Task: estimate the PBEsol + non-self-consistent spin-orbit coupling on rescaled r2SCAN geometries result for MoSi₂ in I4/mmm, tetragonal.
Answer: bulk N(E_F) 0.0800 states/(eV atom)

Task: estimate the PBEsol on rescaled r2SCAN geometries result for PtAl in P213.
Answer: bulk N(E_F) 0.149 states/(eV atom)

Q: What does PBEsol + non-self-consistent spin-orbit coupling on rescaled r2SCAN geometries give for TaN in P-6m2?
A: The bulk N(E_F) is 0.0251 states/(eV atom).

Q: What does RPBE on rescaled r2SCAN geometries give for Al₃Ti in I4/mmm, tetragonal (D0₂₂ phase)?
A: The bulk N(E_F) is 0.438 states/(eV atom).

Q: What does PBEsol on rescaled r2SCAN geometries give for IrAl in Pm3̄m, cubic?
A: The bulk N(E_F) is 0.194 states/(eV atom).

Task: estimate the RPBE on rescaled r2SCAN geometries result for Cu in Fm-3m.
Answer: bulk N(E_F) 0.309 states/(eV atom)

Q: What does RPBE on rescaled r2SCAN geometries give for Os in P63/mmc?
A: The bulk N(E_F) is 0.629 states/(eV atom).

Task: estimate the r2SCAN meta-GGA result for TaSi₂ in P6₂22, hexagonal.
Answer: bulk N(E_F) 0.301 states/(eV atom)

Task: estimate the PBEsol on rescaled r2SCAN geometries result for TiAl in P4/mmm, tetragonal.
Answer: bulk N(E_F) 0.891 states/(eV atom)

Task: estimate the PBEsol + non-self-consistent spin-orbit coupling on rescaled r2SCAN geometries result for IrSi in Pnma, orthorhombic.
Answer: bulk N(E_F) 0.356 states/(eV atom)

Q: What does r2SCAN meta-GGA give for Mo in Im3̄m, cubic?
A: The bulk N(E_F) is 0.543 states/(eV atom).

Task: estimate the r2SCAN meta-GGA result for TiSi2 in Fddd.
Answer: bulk N(E_F) 0.356 states/(eV atom)

Task: estimate the PBEsol + non-self-consistent spin-orbit coupling on rescaled r2SCAN geometries result for TaAs in I41md.
Answer: bulk N(E_F) 0.0399 states/(eV atom)

Q: What does DFT (PBEsol) give for Co in Fm-3m?
A: The bulk N(E_F) is 1.17 states/(eV atom).